Computed values

- rhombohedral cobalt platinum nickel silicide (CoPt₂NiSi₂) (space group R3m), under 12 GPa pressure: r2SCAN meta-GGA density of states within about 0.2 eV of the Fermi energy 0.567 states/eV per atom
- monoclinic Pd₂Pt₂GeSi₃ (space group Pm): PW91 density of states within about 0.2 eV of the Fermi energy 0.244 states/eV per atom
- cubic CoFe intermetallic (space group Pm-3m): r2SCAN meta-GGA density of states within about 0.2 eV of the Fermi energy 0.363 states/eV per atom, average Fermi velocity 5.722 10⁵ m/s, spin polarization P close to the Fermi level -23.65 %, maximum site-projected spin moment 3.047 μ_B; vs measured: ordered moment = 3 μB (B2, for Fe, ordered alloy, approximate value, polarised neutron diffraction)
- tetragonal AlBaS₂F (space group P4/mmm): DFT (PBEsol) (remark: doubtful) density of states within about 0.2 eV of the Fermi energy 0.014 states/eV per atom
- Re2Se3Te (space group P3m1), on the lattice of W2Se3Te: PBE+D3(BJ) density of states within about 0.2 eV of the Fermi energy 0.782 states/eV per atom, spin polarization P close to the Fermi level 18.93 %, maximum site-projected spin moment 0.436 μ_B
- CoRh (space group P4/mmm), at 12 GPa: RPBE density of states within about 0.2 eV of the Fermi energy 1.220 states/eV per atom, spin polarization P close to the Fermi level -29.14 %, maximum site-projected spin moment 1.728 μ_B
- WC-type NbN: LDA+SOC density of states within about 0.2 eV of the Fermi energy 0.120 states/eV per atom
- orthorhombic AuCoGeSi (space group Pmn2₁), -3.6% biaxial strain parallel to (010), zero out-of-plane strain: DFT (PBE) density of states within about 0.2 eV of the Fermi energy 0.340 states/eV per atom